When tetragonal BaCuGa in P4/nmm is calculated with MACE-MPA-0 (machine-learned potential), the atomic volume is 28.1 A^3/atom. We ran DFT (PBEsol) on Ta3NbRh4In2 in Amm2 (+1.6% biaxial strain in the (010) plane) and found that its atomic volume is 16.9 A^3/atom.